Simulation summary

| Compound | Space group | Theory | Remark | net magnetization [μB per atom] | experiment |
|---|---|---|---|---|---|
| L10 CoPd | - | DFT-PBEsol | not the ground state | 0.0 | CoPd (Fm-3m): saturation moment per atom = 1.16 μB (extrapolated to 0 K and infinite field, magnetic induction) |
| Li4Co | I4/m | AM05 | - | 0.3 | - |